Computed values

With r2SCAN+rVV10 with HSE06 band edges, we obtain for SrTiO3(110)/cubic La2O3(110) a valence offset (film less substrate) of -0.24 eV and a conduction offset (film less substrate) of -1.81 eV.

Calculations on the amorphous Nb0.8Hf0.2O2.4/4H-SiC insulator-semiconductor interface with r2SCAN with hybrid band edges (remark: a learned potential made the glass; this method failed a lab check: barrier for electrons) yield an electron barrier of -0.248 eV.

Calculations on a hexagonal CdSe(10-10)/Sr3P4(010) stack with r2SCAN+rVV10 yield a work of separation of 0.88 J/m², a shortest distance across of 2.51 Å and an interface dipole of 1.22 eV.

With r2SCAN, we obtain for NiGe(212)/Ge(001) interface with Sn substituted for Ge (1.55×10¹⁴ per cm²) (remark: the contact is strongly strained; an idealized interface; this method failed its lab check) an energy relative to the main interface site (in place of Ge, in the interior of Ge) of 0.41 eV, an energy relative to the main interface site (in place of Ge, in the seventh atomic layer of Ge) of 0.39 eV, an energy relative to the main interface site (in place of Ge, in the third atomic layer of Ge) of 0.12 eV, an energy relative to the main interface site (in place of Ge, in the second atomic layer of Ge) of 0.02 eV, an energy relative to the main interface site (in place of Ge, in the first atomic layer of Ge) of 0.00 eV and an energy relative to the main interface site (in place of Ge, in the third atomic layer of NiGe) of 0.04 eV.

With r2SCAN+rVV10, we obtain for a GaAs(110)/FeAs2(010) stack a work of separation of 0.83 J/m², a shortest distance across of 2.43 Å and an interface dipole of -0.53 eV.

Calculations on Zr_Co at the B-type CoSi2(111)/Si(111) interface (1.95×10¹⁴ per cm²) with HSE06 (remark: another sort of site lies lower; the contact is strongly strained; a lone dopant may differ; an idealized interface; the same calculation in r2SCAN failed its lab check) yield a segregation energy (from the interior of CoSi2) of 0.81 eV.

Calculations on the SiGe (96.875% Ge)–SiGe (40.625% Ge) heterointerface on a (110) Ge substrate with HSE06 + spin-orbit coupling yield an electron barrier from the first layer into the second of -0.190 eV, a hole barrier from the first layer into the second of 0.337 eV, a computed first layer's gap of 0.724 eV and a computed second layer's gap of 0.870 eV.

With r2SCAN+rVV10 with HSE06 band edges, we obtain for ZrOS(100) contacted by ScSb(100) (remark: this method failed a lab check: a barrier's change between two metals on one substrate) an electron barrier of 1.30 eV and a hole barrier of 2.18 eV.

Calculations on a ScSb(100)/Sb2TeSe2(0001) stack with r2SCAN+rVV10 (remark: this method failed a lab check: work of separation) yield a work of separation of 0.36 J/m².

With r2SCAN+rVV10 with HSE06 band edges, we obtain for a TaSe2 contact to 1L SnS2 (remark: this method failed a lab check: a barrier's change between two contacts, against spectra) an electron barrier of 0.621 eV and a hole barrier of 1.842 eV.

With HSE06, we obtain for PtSi(110)/Si(111) interface with Sb substituted for Si (1.3×10¹⁴ per cm²) (remark: an idealized interface; the same calculation in r2SCAN failed its lab check) an electron barrier of 0.46 eV and a hole barrier of 0.69 eV.

Calculations on a PtSi(011)/LaRu2(100) stack with r2SCAN+rVV10 yield a work of separation of 3.30 J/m², a shortest distance across of 2.31 Å and a contact potential of 2.42 eV.